DFT results

compound	symmetry	case	method	computed smallest direct gap [eV]
Be3Zn4S5Se2	R3m	-	HSE06	3.867
PtRb<sub>2</sub>BrCl<sub>2</sub>I	Amm2, #38	-	LDA	1.279
Al<sub>4</sub>GaBP<sub>6</sub>	Cm, #8	+3% [010] uniaxial strain, lateral dimensions fixed	optB88-vdW	1.146
BaCa2NP	P4/mmm	at 1.5 GPa	HSE06	0.481